First-principles data

orthorhombic Y2Mo3O12 [Pbcn] by DFT (r2SCAN) => density 3.08 g/cm³, energy above competing phases 8 meV/atom, cohesive energy 6.20 eV/atom [measured: Y2Mo3O12 (tetragonal, P-421m): density 4.79 g/cm³]
cubic TiH2, no spin by DFT (r2SCAN) => density 3.88 g/cm³, cohesive energy 3.66 eV/atom, states at Fermi level 0.658 per eV per atom [measured: TiH2 (fcc, Fm-3m): density 3.752 g/cm³; TiH2 (phase not stated): cohesive energy 3.59 eV per atom]
Tm2InTe [Cmcm] by DFT (r2SCAN) => density 8.82 g/cm³, energy above competing phases -23 meV/atom, states at Fermi level 0.46 per eV per atom
intermetallic FeCo5Ga2 [I4/mmm] by DFT (r2SCAN) => density 8.78 g/cm³, energy above competing phases 42 meV/atom, cohesive energy 4.38 eV/atom, states at Fermi level 0.37 per eV per atom
Zr3NiO [Cmcm] by DFT (r2SCAN) => density 7.22 g/cm³, energy above competing phases -25 meV/atom, cohesive energy 6.30 eV/atom, states at Fermi level 0.63 per eV per atom
Cd4BeSe5 (cadmium beryllium selenide) [I-4] by DFT (r2SCAN) => density 5.46 g/cm³, energy above competing phases 19 meV/atom, cohesive energy 2.85 eV/atom
BiMg2O4 [Fd-3m] by DFT (r2SCAN) => density 6.19 g/cm³, energy above competing phases 59 meV/atom, cohesive energy 4.55 eV/atom
testibiopalladite (PdSbTe) by DFT (r2SCAN) => density 8.18 g/cm³, energy above competing phases -34 meV/atom, cohesive energy 3.35 eV/atom, states at Fermi level 0.44 per eV per atom
AlB2-type VB2 [P6/mmm] by DFT-PBEsol => density 5.24 g/cm³, energy above competing phases -69 meV/atom, states at Fermi level 0.40 per eV per atom [measured: density 5.1 g/cm³ (hexagonal, X-ray)]
Cs2Sn2Se5 (cesium tin selenide) [C2/c] by r2SCAN+rVV10 => density 4.99 g/cm³, energy above competing phases -6 meV/atom, cohesive energy 3.34 eV/atom
Co4 Ge1 Si3 [P2_1/m], no spin by DFT (r2SCAN) => density 6.96 g/cm³, cohesive energy 4.89 eV/atom, states at Fermi level 0.549 per eV per atom
Cu1 Dy1 O1 Se1 [P4/nmm] by DFT (r2SCAN) => density 8.19 g/cm³, energy above competing phases 9 meV/atom
A15 Nb3Al [Pm-3n], no spin by DFT (r2SCAN) => density 7.29 g/cm³, cohesive energy 5.95 eV/atom, states at Fermi level 1.518 per eV per atom [measured: Nb3Al (Pm-3n): density 7.29 g/cm³]
α-ThSi2-type LaSi2 [I41/amd] by DFT-PBEsol => density 5.14 g/cm³, energy above competing phases -26 meV/atom, states at Fermi level 0.55 per eV per atom [measured: density 5.14 g/cm³ (tetragonal, theoretical density)]
Ba2PdO4 (barium palladium oxide) [I4/mmm] by DFT (r2SCAN) => density 6.78 g/cm³, energy above competing phases 46 meV/atom, cohesive energy 4.77 eV/atom, states at Fermi level 0.53 per eV per atom
NbAs2 [C2/m] by DFT (r2SCAN) => density 7.38 g/cm³, energy above competing phases -80 meV/atom, cohesive energy 4.67 eV/atom, states at Fermi level 0.07 per eV per atom [measured: density 7.41 g/cm³ (monoclinic)]
CaZn2F6 (calcium zinc fluoride) [P-31m] by r2SCAN+rVV10 => density 4.11 g/cm³, energy above competing phases 24 meV/atom, cohesive energy 4.36 eV/atom
HfN [P63/mmc] by revTPSS => density 13.81 g/cm³, states at Fermi level 0.13 per eV per atom [measured: HfN (Fm-3m): density 14 g/cm³ (theoretical density)]
Y2MoO5 (yttrium molybdenum oxide) [Pnma] by r2SCAN+U => density 6.46 g/cm³, energy above competing phases 33 meV/atom
intermetallic CeNi3In6 [Pmmn] by DFT (r2SCAN) => density 8.38 g/cm³, energy above competing phases 14 meV/atom, cohesive energy 3.58 eV/atom, states at Fermi level 0.45 per eV per atom
CaIn2Se4 (calcium indium selenide) [Cccm] by r2SCAN+rVV10 => density 5.08 g/cm³, energy above competing phases 24 meV/atom, cohesive energy 3.74 eV/atom
intermetallic LaIrCu [Imma] by DFT (r2SCAN) => density 11.91 g/cm³, energy above competing phases 53 meV/atom, cohesive energy 5.48 eV/atom, states at Fermi level 0.43 per eV per atom
CuInTeS [I212121] by r2SCAN+rVV10 => density 5.58 g/cm³, energy above competing phases 47 meV/atom, cohesive energy 3.53 eV/atom
intermetallic BaPdAl4 [Pmma] by DFT (r2SCAN) => density 4.43 g/cm³, energy above competing phases 32 meV/atom, cohesive energy 3.90 eV/atom, states at Fermi level 0.26 per eV per atom
BiScS3 (bismuth scandium sulfide) [R3c] by r2SCAN+rVV10 => density 4.91 g/cm³, cohesive energy 4.47 eV/atom
PbS3 (lead sulfide) [P2_1/m] by DFT (r2SCAN) => density 4.61 g/cm³, energy above competing phases 84 meV/atom, cohesive energy 3.17 eV/atom
W2AlSi3 (tungsten aluminum silicide) [P4mm] by DFT (r2SCAN) => density 9.59 g/cm³, energy above competing phases 11 meV/atom, cohesive energy 5.86 eV/atom, states at Fermi level 0.32 per eV per atom
Pd5Se2 (palladium selenide) [C2/c] by DFT (r2SCAN) => density 9.97 g/cm³, energy above competing phases 38 meV/atom, cohesive energy 3.85 eV/atom, states at Fermi level 0.52 per eV per atom
Zn5In2Te8 (zinc indium telluride) [I-4m2] by r2SCAN+rVV10 => density 5.70 g/cm³, energy above competing phases 10 meV/atom, cohesive energy 2.74 eV/atom
Co2CuGe2 (cobalt copper germanide) [Pnma] by DFT (r2SCAN) => density 8.47 g/cm³, energy above competing phases 127 meV/atom, cohesive energy 4.18 eV/atom, states at Fermi level 0.44 per eV per atom
ZrTa2C2 (zirconium tantalum carbide) [R-3m] by DFT (r2SCAN) => density 11.75 g/cm³, energy above competing phases -9 meV/atom, cohesive energy 8.16 eV/atom, states at Fermi level 0.19 per eV per atom
SrAlGe (strontium aluminum germanide) [P-6m2] by r2SCAN+rVV10 => density 4.12 g/cm³, energy above competing phases -6 meV/atom, cohesive energy 3.82 eV/atom, states at Fermi level 0.39 per eV per atom